DFT results

tetragonal Ga5AgSe4S4 (space group P-42m)
functional: r²SCAN
effective mass of electrons: 0.23 m0

TlZrS2F (space group P21/m)
functional: r²SCAN
effective mass of holes in the c direction: 0.29 m0
hole effective mass along b: 1.0 m0
mh* normal to the bc plane: 9.5 m0

monoclinic Np2YTl3Te6 (space group C2/m)
functional: r2SCAN+rVV10 shifted to the HSE06 gap
RI (long-wavelength limit): 2.92
high-frequency dielectric constant ε∞: 8.55
refractive index at a wavelength of 589 nm: 3.75
zero-frequency electronic birefringence Δn(0): 0.109
Δn(589 nm): 1.127
direct-transition absorption onset at α = 1 × 10⁴ cm⁻¹: 2.04 eV

tetragonal Ag4TiSc (space group P4/mmm)
functional: r²SCAN
Bader partial charge averaged over Sc sites: 1.58 e
Bader partial charge averaged over Ti sites: 1.36 e
Bader partial charge averaged over Ag sites: -0.73 e

monoclinic Ag2FeSc8 (space group C2/m)
functional: r²SCAN
Bader partial charge averaged over Sc sites: 1.22 e
Bader partial charge averaged over Fe sites: -3.75 e
Bader partial charge averaged over Ag sites: -2.99 e

orthorhombic SnMnAgS4 (space group Imma)
functional: r²SCAN
effective mass of holes in the c direction: 0.66 m0
effective hole mass parallel to a: 1.8 m0
hole effective mass along b: 2.5 m0

triclinic C16H24Br2N4O2S2 (space group P-1)
functional: r2SCAN+rVV10
energy above the ground-state hull: 158 meV per atom
cohesion energy: 4.49 eV/atom
D_calc: 1.77 g/cc

hexagonal Cu2Pt3Y (space group P6/mmm)
functional: r²SCAN
Bader partial charge averaged over Y sites: 1.94 e
Bader partial charge averaged over Pt sites: -0.73 e
Bader partial charge averaged over Cu sites: 0.13 e

orthorhombic GaBa (space group Pnma)
functional: r²SCAN
EFG tensor eigenvalue Vzz for Ba: -6.17 ×10²¹ V/m²
EFG asymmetry (Ba): 0.88
unsigned quadrupole coupling constant (QCC) of Ba: 35.2 MHz
maximum barium nuclear quadrupole resonance (NQR) frequency: 19.8 MHz
EFG tensor eigenvalue Vzz for Ga: 8.32 ×10²¹ V/m²
EFG asymmetry (Ga): 0.05

tetragonal Zn4AgLa2Ge3 (space group P-4m2)
functional: r²SCAN
average interband contribution to Im(ε) in the 800–2500 nm range: 31

KCrSn2Cl8 (space group P-1)
functional: r2SCAN+U+rVV10
DOS effective mass md* of the conduction band: 4.8 m0
CB effective density of states at 300 K: 2.6e+20 cm^-3
energy difference from the first conduction band to the next with the same spin: 0.09 eV
opposite-spin CB edge relative to the overall CB minimum: 1.09 eV
hole effective mass: 3.3 m0
density of states effective mass of holes: 5.0 m0

rhombohedral UY3Li4S8 (space group R-3m)
functional: r²SCAN
N(EF) with SOC: 0.07 per eV per atom